Li2AgPSe4 [I-42m, #121]; r2SCAN+D4; volume: 22.8 Å³ per atom
molybdenum oxytetrachloride [I4, #79]; DFT (LDA); calculated band gap: 1.18 eV
Cu7BiO12 [Im-3, #204], point defect H_i^{×}, 40-atom cell, from the pure elements; DFT-r2SCAN; formation energy: -0.85 eV
Nb2MoCrN4 [C2/m], neutral Cr-on-Nb antisite, 32-atom cell; DFT-HSE06; density of states within about 0.4 eV of the Fermi level: 0.161 states/eV per atom; spin polarisation near the Fermi level: 20.32 %; net spin moment of the cell: 1.053 μB; largest spin moment on one atom: 2.584 μB